Computed values

Compound; Space group; Functional; Result
Li4HgAs2; R-3m, #166; DFT-r2SCAN; "average net Bader charge per Li atom 0.87 e; average net Bader charge per Hg atom -0.10 e; average net Bader charge per As atom -1.69 e"
CoFeTa4O12; Cmmm, #65; r2SCAN+U; hole effective mass along c 7.0 m₀
RbMnRu2O8; P-1, #2; DFT-HSE06; calculated direct gap Eg^dir 1.86 eV
Sr2AgGe; P21/m, #11; DFT-r2SCAN; E_f -0.48 eV/atom
NiMo3S4; P-1, #2; DFT-r2SCAN; magnetic moment per atom 0.00 μB/atom
RbNi4As3; P4/mmm, #123; DFT-r2SCAN; "principal EFG component Vzz at the Rb site -4.12 ×10²¹ V/m²; EFG asymmetry (Rb) 0.00; magnitude of the Rb quadrupole coupling constant 13.3 MHz; highest nuclear quadrupole resonance frequency of rubidium 6.66 MHz; principal EFG component Vzz at the Ni site -1.64 ×10²¹ V/m²; EFG asymmetry (Ni) 0.04"
TmCuAl; P-62m, #189; DFT-r2SCAN; "modulus of rigidity 47.3 GPa; E-modulus 122 GPa; negative ratio of transverse to axial strain 0.29; volumetric mass density 7.90 g/cc; hydrostatic bulk modulus 94.7 GPa; A^U 1.2"
La2Cu4InSn3; P-4m2, #115; DFT-r2SCAN; "average Bader volume per La atom 23.4 Å^3; average Bader volume per Cu atom 17.2 Å^3; average Bader volume per In atom 22.6 Å^3; average Bader volume per Sn atom 25.1 Å^3"
Zr2TeSe2; C2/c, #15; DFT-r2SCAN; "unscreened free-carrier plasma energy ħω_p 3.27 eV; lowest principal unscreened plasma frequency 2.41 eV; lowest volume plasmon energy Ep 18.46 eV; percentage of solar radiation absorbed by an opaque slab 57 %; VLT (10 nm film) 49 %; spectral width of the hyperbolic regime 0.00 eV"
Mn5SnO8; I-4m2, #119; DFT-HSE06; calculated energy band gap 0.00 eV
Ca4Th3UN8; R-3m, #166; DFT-r2SCAN; "U–N nearest-neighbor distance 2.36 Å; Th–N nearest-neighbor distance 2.46 Å; Ca–N nearest-neighbor distance 2.60 Å"
Cm2O2(CO3); Cmcm, #63; r2SCAN shifted to the HSE06 gap; "n∞ 1.93; high-frequency dielectric constant 3.72; refractive index at a wavelength of 589 nm 1.96; optical anisotropy Δn in the long-wavelength limit 0.078; 589 nm birefringence 0.082; constringence 46"